DFT results

LDA predicts that GaAl$_3$As$_2$Sb$_2$ (Cm) has a formation energy of -0.29 eV/atom.
HISS gives the InAlAsSb(11-20) surface (R3m) (10.8 Å film) an E$_{vac}$ − E$_{CBM}$ of 4.04 eV.